monoclinic Pt₂GaSi (space group P2₁/m, monoclinic) | PBEsol | formation energy -0.75 eV/atom
tetragonal Hf₂Pt₁₂AlGa (space group I4/mmm, tetragonal) | TM | formation energy -0.84 eV/atom
rhombohedral AlB₆N₄P₃ (space group R3m, rhombohedral) | PET-OMat-S (machine-learned potential) | formation energy -0.47 eV/atom
monoclinic Cs₂Hg₂Br₂ICl₃ (space group Pm, monoclinic) | PBEsol | formation energy -1.17 eV/atom
monoclinic Ga₄Al₂AsSb₅ (space group C2, monoclinic) | PET-OMAD-S (machine-learned potential) | formation energy -0.15 eV/atom
cubic Fe₅Ge₃ (space group Im3̄m, cubic) | mBEEF (remark: doubtful: it includes the strain energy of another functional's geometry) | formation energy 0.01 eV/atom
Ca2Y4HfTiP8 (space group C2/m) | r2SCAN | formation energy -1.53 eV/atom
trigonal SrAs₂S₆ (space group P3̄1m, trigonal) | WC | formation energy -0.34 eV/atom
tetragonal Hf₃Sc₃Mn₂Ru₄ (space group I4/mmm, tetragonal) | PBEsol | formation energy -0.46 eV/atom
B3Si (space group Imma) | LDA (remark: doubtful: it includes the strain energy of another functional's geometry) | formation energy -0.03 eV/atom
monoclinic PtTa₂Te₆ (space group C2/m, monoclinic) | rVV10 | formation energy -0.25 eV/atom
monoclinic Bi₃SeS₃ (space group P2₁/m, monoclinic) | PBEsol | formation energy -0.30 eV/atom
orthorhombic TiAl₃Co₂Cu₄ (space group Amm2, orthorhombic) | MACE-MPA-0 (machine-learned potential) | formation energy -0.36 eV/atom
orthorhombic Sr₃Pd₂As₃ (space group Cmcm, orthorhombic) | rev-vdW-DF2 (remark: doubtful: it includes the strain energy of another functional's geometry) | formation energy -0.99 eV/atom
Au3InBi2 (space group Cmcm) | PBEsol | formation energy -0.12 eV/atom
tetragonal Hf₄TiN₄ (space group I4/m, tetragonal) | WC (remark: doubtful: it includes the strain energy of another functional's geometry) | formation energy -1.94 eV/atom
YCu2Zn (space group Pnma) | r2SCAN+SOC | formation energy -0.28 eV/atom
tetragonal Ca₂MnIr₄P₃ (space group P4̄m2, tetragonal) | r2SCAN (remark: not the ground state) | formation energy -0.85 eV/atom
rhombohedral CoPtNiSi₃ (space group R3m, rhombohedral) | rMS-RPBEl (remark: doubtful: it includes the strain energy of another functional's geometry) | formation energy -0.33 eV/atom
cubic Zr₃Zn₂O (space group P4₁32, cubic) | optPBE-vdW (remark: doubtful: it includes the strain energy of another functional's geometry) | formation energy -1.11 eV/atom
hexagonal Ni₆Zn₂Ge (space group P6̄2m, hexagonal) | HSE06 (remark: doubtful: it includes the strain energy of another functional's geometry) | formation energy -0.10 eV/atom
Na2SnICl3 (space group Amm2) | HSE06 | formation energy -1.40 eV/atom
orthorhombic Hf₄TiC₂N₃ (space group Immm, orthorhombic) | HSE06 (remark: doubtful: it includes the strain energy of another functional's geometry) | formation energy -1.50 eV/atom
tetragonal CoPtNi₃ (space group I4mm, tetragonal) | HSE06 (remark: doubtful: it includes the strain energy of another functional's geometry) | formation energy -0.10 eV/atom